{"formula": "hafnium mononitride", "sg": "Fm-3m", "case": "antimony impurity atoms dissolved, chemical-potential range limited by precipitation of the pure elements or by vacancies forming spontaneously, without other compounds as competing phases", "xc": "optB86b-vdW on r²SCAN geometries", "remark": "the same calculation in r2SCAN missed its lab check", "activation energy for Hf-vacancy-mediated diffusion at equilibrium under Hf-rich conditions, referenced to the most stable site [eV]": 6.10, "equilibrium E_a for N-vacancy-assisted diffusion from the ground-state site, Hf-rich [eV]": 2.88, "equilibrium E_a for Hf-vacancy-assisted diffusion from the ground-state site, N-rich [eV]": 4.30, "activation energy for N-vacancy-mediated diffusion at equilibrium under N-rich conditions, referenced to the most stable site [eV]": 7.71}